CuAl2Si2As5 (432) in #1
functional: r2SCAN meta-GGA
surface formation energy: 0.83 J m-2

Sr7Bi2F10 (107) in #139
functional: r2SCAN meta-GGA
surface formation energy: 0.53 J m-2

HgGa2SiP4 (103) in #82
functional: r2SCAN meta-GGA
surface formation energy: 0.80 J m-2

MgBe13Te14 in P3, (10-10) surface
functional: r2SCAN meta-GGA
surface formation energy: 0.37 J m-2

TaNbFeOsSb2 (102) in #25, no spin
functional: r2SCAN meta-GGA
remark: may be polar
surface formation energy: 2.29 J m-2

HfNbO3N (111) in #4
functional: r2SCAN meta-GGA
surface formation energy: 1.41 J m-2

LiYAlB6 (210) in #51
functional: r2SCAN meta-GGA
surface formation energy: 1.92 J m-2

Sm5Ir3 in P4/ncc, (110) surface
functional: r2SCAN meta-GGA
surface formation energy: 1.17 J m-2

NiIrSi (210) in #62, no spin
functional: r2SCAN meta-GGA
surface formation energy: 1.87 J m-2

Li6LaAs3 (10-14) in #166
functional: r2SCAN meta-GGA
surface formation energy: 0.61 J m-2

ScNb4Te4 in I4/m, (100) surface
functional: r2SCAN+rVV10
surface formation energy: 0.82 J m-2

MgNi3O4 (100) in #221
functional: r2SCAN meta-GGA
surface formation energy: 1.14 J m-2